Computed values

(110) chalcopyrite ZnSnP2 surface, t_film = 4.0 Å by GGA-PBEsol → calculated smallest direct gap 1.462 eV; vs observed: bulk ZnSnP2 (I-42d): band gap = 1.66 eV (298 K, direct)
(010) In3Ga2P3As2 surface [No. 8], t_film = 6.2 Å by PET-MAD-S 1.6 (machine-learned potential) → surface energy 0.72 J/m2
YScSiO5 [No. 5], neutral oxygen vacancy (V(O)) (site 2 of 10), relative to the pure elements, supercell of 32 atoms by MACE-MPA-0 (machine-learned potential) → defect formation energy 6.84 eV
CuAlI4 [No. 12], free-standing 2D crystal, layer count 3 by optB86b-vdW → ionization energy 4.92 eV
(110) chalcopyrite AgInSe2 surface [No. 122], t_film = 6.4 Å by GGA-PBE → ionization energy 5.67 eV
(11-20) Cd3SSe2 surface [No. 164], t_film = 3.9 Å by GGA-PBEsol → calculated smallest direct gap 0.912 eV
WMo2VSe8 [No. 187], neutral selenium vacancy (Vac(Se)) (site 2 of 4), relative to the pure elements, supercell of 36 atoms by MACE-MPA-0 (machine-learned potential) (remark: doubtful: it includes the strain energy of another functional's geometry) → defect formation energy 1.26 eV
MgZnO2 [Cm], neutral Zn vacancy (site 2 of 3), 36-atom cell by GGA-PBE → mean outward shift of the defect site's first shell of neighbours 0.253 Å, largest shift of a host atom 0.377 Å
(010) Na6ZnSn2 surface [No. 12], t_film = 5.4 Å by r²SCAN (remark: doubtful: it includes the strain energy of another functional's geometry) → surface energy 0.34 J/m2
KNa3Ag8S6 [No. 8] by r²SCAN → volume 20.9 Å³/atom
open-framework Si (Si24) [No. 63], neutral vacancy (V(Si)) (site 2 of 3), relative to the pure elements, supercell of 60 atoms by r²SCAN (remark: doubtful: it includes the strain energy of another functional's geometry) → defect formation energy 4.18 eV
SrF2, (111) film, about 10 Å thick by revPBE → ionization energy 7.62 eV